* CoCp(CO)2 adsorbed on fluorinated monoclinic HfO2(001), with 7.6 bridging F per nm², coverage 0.95 per nm², intact: r2SCAN+rVV10 (remark: one of several forms of this termination; the surface is metastable, as it has a lower form) deformation energy of the surface 0.21 eV, deformation energy of the adsorbate 0.06 eV, interaction energy of the deformed adsorbate and surface -1.35 eV, nonlocal dispersion term of the adsorption energy -0.51 eV
* SiMe3(OEt) adsorbed on bare monoclinic WO3(001), coverage 0.92 per nm², intact: r2SCAN+rVV10 (remark: at best metastable, as a reacted form is lower in r2SCAN+rVV10) deformation energy of the surface 0.04 eV, deformation energy of the adsorbate 0.04 eV, interaction energy of the deformed adsorbate and surface -0.89 eV, nonlocal dispersion term of the adsorption energy -0.49 eV
* SiH2(NMe2)2 adsorbed on amorphous SiO2 with 4.1 OH per nm², adsorbed as the whole molecule, 0.69 per square nanometre: r2SCAN+rVV10 (remark: one small patch, and a learned potential made the glass; the surface is metastable, as it has a lower form) deformation energy of the surface 0.31 eV, deformation energy of the adsorbate 0.22 eV, interaction energy of the deformed adsorbate and surface -1.56 eV, nonlocal dispersion term of the adsorption energy -0.43 eV
* atomic Cl adsorbed on Si(111), with one Cl on each top Si atom, adsorbate loading of 0.87 per nm²: r2SCAN+rVV10 (remark: a bond of the surface opens) deformation energy of the surface 2.56 eV, interaction energy of the deformed adsorbate and surface -2.99 eV, nonlocal dispersion term of the adsorption energy -0.20 eV, zero-point energy change on adsorption 0.04 eV, highest harmonic wavenumber of the adsorbate 535 cm-1
* clean NiAl(110) with adsorbed H₂, adsorbed as the whole molecule, 1.08 per square nanometre: r2SCAN+rVV10 deformation energy of the surface 0.19 eV, deformation energy of the adsorbate 0.23 eV, interaction energy of the deformed adsorbate and surface -0.50 eV, nonlocal dispersion term of the adsorption energy -0.06 eV, zero-point energy change on adsorption 0.10 eV, highest harmonic wavenumber of the adsorbate 2695 cm-1
* H2 adsorbed on bare C54-TiSi2(001), coverage 0.64 per nm², intact: r2SCAN+rVV10 (remark: the thin slab distorts; the surface is metastable, as it has a lower form) deformation energy of the surface 0.01 eV, deformation energy of the adsorbate 0.03 eV, interaction energy of the deformed adsorbate and surface -0.47 eV, nonlocal dispersion term of the adsorption energy -0.06 eV, zero-point energy change on adsorption 0.12 eV, highest harmonic wavenumber of the adsorbate 3614 cm-1
* MgCp2 adsorbed on hydroxylated α-Al2O3(0001), with 15.3 bridging OH per nm², adsorbed as the whole molecule, 0.73 per square nanometre: r2SCAN+rVV10 (remark: partly dissociated, with a bond stretched by over 18%) deformation energy of the surface 0.85 eV, deformation energy of the adsorbate 2.71 eV, interaction energy of the deformed adsorbate and surface -4.36 eV, nonlocal dispersion term of the adsorption energy -0.62 eV
* clean GaAs(110) with adsorbed TiCl₄, adsorbed as the whole molecule, 0.74 per square nanometre: r2SCAN+rVV10 deformation energy of the surface 0.95 eV, deformation energy of the adsorbate 3.13 eV, interaction energy of the deformed adsorbate and surface -5.04 eV, nonlocal dispersion term of the adsorption energy -0.45 eV, zero-point energy change on adsorption 0.02 eV, highest harmonic wavenumber of the adsorbate 426 cm-1
* ZnMe2 adsorbed on bare wurtzite ZnO(10-10), adsorbed as the whole molecule, 0.75 per square nanometre: r2SCAN+rVV10 (remark: at best metastable, as a reacted form is lower in r2SCAN+rVV10) deformation energy of the surface 0.46 eV, deformation energy of the adsorbate 0.65 eV, interaction energy of the deformed adsorbate and surface -2.53 eV, nonlocal dispersion term of the adsorption energy -0.34 eV
* clean TiN(100) with adsorbed CF₃COOH, adsorbed as the whole molecule, 0.86 per square nanometre: r2SCAN+rVV10 (remark: at best metastable, as a reacted form is lower in r2SCAN+rVV10) deformation energy of the surface 0.86 eV, deformation energy of the adsorbate 2.69 eV, interaction energy of the deformed adsorbate and surface -5.41 eV, nonlocal dispersion term of the adsorption energy -0.45 eV
* Hf(OEt)4 adsorbed on β-Si3N4(0001) with 6.0 NH2 and 6.0 NH per nm², adsorbed as the whole molecule, 0.67 per square nanometre: r2SCAN+rVV10 deformation energy of the surface 0.36 eV, deformation energy of the adsorbate 0.59 eV, interaction energy of the deformed adsorbate and surface -2.37 eV, nonlocal dispersion term of the adsorption energy -0.65 eV
* pyridine adsorbed on θ-TaN(0001), with a full layer of NH in the places of the next N, coverage 1.12 per nm², intact: r2SCAN+rVV10 (remark: an idealized termination) deformation energy of the surface 0.01 eV, deformation energy of the adsorbate 0.00 eV, interaction energy of the deformed adsorbate and surface -0.49 eV, nonlocal dispersion term of the adsorption energy -0.36 eV